According to r²SCAN+rVV10, bismuth gold sulfide (BiAuS₂) (P1) has a mean Bader effective charge Q_B of Bi of 1.31 e, a mean Bader effective charge Q_B of Au of 0.09 e and a mean Bader effective charge Q_B of S of -0.70 e.

At the r²SCAN+rVV10 level, yttrium sulfide (Y₂S) (P-3m1) shows a mean Bader effective charge Q_B of Y of 0.93 e and a mean Bader effective charge Q_B of S of -1.81 e.

According to r²SCAN+rVV10, K4OBrCl (Cmcm) has a mean Bader effective charge Q_B of K of 0.81 e, a mean Bader effective charge Q_B of O of -1.51 e, a mean Bader effective charge Q_B of Br of -0.85 e and a mean Bader effective charge Q_B of Cl of -0.88 e.

According to r²SCAN+rVV10, MgCdIn4Se8 (R3m) has a mean Bader effective charge Q_B of Mg of 1.68 e, a mean Bader effective charge Q_B of Cd of 0.83 e, a mean Bader effective charge Q_B of In of 1.25 e and a mean Bader effective charge Q_B of Se of -0.94 e.

According to r²SCAN+rVV10, thallium strontium copper chloride (TlSrCuCl₄) (P2₁/m) has a mean Bader effective charge Q_B of Tl of 0.77 e, a mean Bader effective charge Q_B of Sr of 1.62 e, a mean Bader effective charge Q_B of Cu of 0.60 e and a mean Bader effective charge Q_B of Cl of -0.75 e.

According to r2SCAN, CeUZn2Sb2O2 (P4mm) has a mean Bader effective charge Q_B of Ce of 1.93 e, a mean Bader effective charge Q_B of U of 2.06 e, a mean Bader effective charge Q_B of Zn of 0.34 e, a mean Bader effective charge Q_B of Sb of -0.97 e and a mean Bader effective charge Q_B of O of -1.35 e.

At the r2SCAN level, thallium indium aluminum fluoride (Tl₂InAlF₆) (R-3) shows a mean Bader effective charge Q_B of Tl of 0.86 e, a mean Bader effective charge Q_B of In of 0.97 e, a mean Bader effective charge Q_B of Al of 2.63 e and a mean Bader effective charge Q_B of F of -0.89 e.

According to r2SCAN, Sc₁₂Ni₆Bi intermetallic (Im-3) has a mean Bader effective charge Q_B of Sc of 1.25 e, a mean Bader effective charge Q_B of Ni of -2.01 e and a mean Bader effective charge Q_B of Bi of -2.13 e.

At the r2SCAN level, Ta3Nb3Ir2 (Pmm2) shows a mean Bader effective charge Q_B of Ta of 0.74 e, a mean Bader effective charge Q_B of Nb of 0.79 e and a mean Bader effective charge Q_B of Ir of -2.30 e.

According to r²SCAN+rVV10, Bi₂TeSeBr₂ (P3m1) has a mean Bader effective charge Q_B of Bi of 1.11 e, a mean Bader effective charge Q_B of Te of -0.41 e, a mean Bader effective charge Q_B of Se of -0.65 e and a mean Bader effective charge Q_B of Br of -0.58 e.

According to r2SCAN, barium indium hafnium oxide (Ba₃InHf₂O₉) (P-3m1) has a mean Bader effective charge Q_B of Ba of 1.59 e, a mean Bader effective charge Q_B of In of 1.98 e, a mean Bader effective charge Q_B of Hf of 2.67 e and a mean Bader effective charge Q_B of O of -1.34 e.

At the r²SCAN+rVV10 level, CsCeScS5 (Cmcm) shows a mean Bader effective charge Q_B of Cs of 0.82 e, a mean Bader effective charge Q_B of Ce of 1.93 e, a mean Bader effective charge Q_B of Sc of 1.88 e and a mean Bader effective charge Q_B of S of -0.93 e.

According to r2SCAN, Y₈Ge₃PS₄ (R-3m) has a mean Bader effective charge Q_B of Y of 1.79 e, a mean Bader effective charge Q_B of Ge of -2.05 e, a mean Bader effective charge Q_B of P of -1.95 e and a mean Bader effective charge Q_B of S of -1.55 e.

According to r2SCAN, HfNiPdSn intermetallic (F-43m) has a mean Bader effective charge Q_B of Hf of 1.64 e, a mean Bader effective charge Q_B of Ni of -0.66 e, a mean Bader effective charge Q_B of Pd of -1.02 e and a mean Bader effective charge Q_B of Sn of 0.04 e.

According to r2SCAN, titanium tungsten antimonide (Ti₈WSb₂) (Immm) has a mean Bader effective charge Q_B of Ti of 0.80 e, a mean Bader effective charge Q_B of W of -2.57 e and a mean Bader effective charge Q_B of Sb of -1.91 e.

According to r²SCAN+rVV10, Ba₂GePo₂S₂ (P2₁/m) has a mean Bader effective charge Q_B of Ba of 1.45 e, a mean Bader effective charge Q_B of Ge of 0.77 e, a mean Bader effective charge Q_B of Po of -0.71 e and a mean Bader effective charge Q_B of S of -1.12 e.